Computed values

| compound | system | functional | remark | binding energy of the defect to the domain wall, positive for attraction [eV] | absolute energy difference between the two domains [eV] |
|---|---|---|---|---|---|
| Ga vacancy at the 180° domain wall on (21-30) in wurtzite GaN | kinked IDB*, kink spacing 2½ cells, migrating by kink motion, charge state -3, one defect per 87 Å² of wall | r²SCAN+rVV10 | not checked against measurements; uncorrected for its images' field, which can attract the wall | 0.607 | 0.000 |